Task: estimate the GGA-PBEsol result for the band of the Hf-O stretch of O bonded to C and Hf (mixed with the skeletal bend at O bonded to C and Hf; rock of CH3 bonded to C; the higher in wavenumber of 2 such; one mode per cell) at the reacting site after the step O-H* + Hf(OEt)4 → O-Hf(OEt)3* + EtOH on α-cristobalite SiO2(101) slab bearing 4.9 single silanols (≡Si-OH) per square nanometer of surface (1.6 nm² cell) (remark: the product may have lower forms).
Answer: average bond length for the stretching mode 1.984 Å